Computed values

Formula; Case; Functional; Remark; ΔW_sep per solute atom (Rice-Wang), solute on the TiN fracture surface, negative for embrittlement [eV]; Areal change in work of separation caused by the solute (negative if embrittling), solute on the TiN fracture surface [J/m2]
Cu-for-W substitution at the CSL interface of tetragonal WSi2(110) and TiN(111) (Ti-terminated); interfacial solute density of one atom per 0.71 nm², 4:9 surface cells in coincidence at 0.2°, TiN side strained by 1.2% and 0.4%; r2SCAN; "this method missed its lab check; an idealized interface, with no sites tried inside the TiN; the conductor would break within itself first"; 0.73; 0.16